First-principles data

cubic Si4GeC3 in P-43m, N_{Ge}, dopant: N, 12.5% | PBE+D3(BJ) | DOS within ~0.4 eV of EF: 0.057 states/eV per atom
Nb2MoSi6 in C222, neutral Si vacancy (next to 3 Mo, 2 Nb and 9 Si), 36-atom cell | DFT-PBEsol | DOS within ~0.4 eV of EF: 0.361 states/eV per atom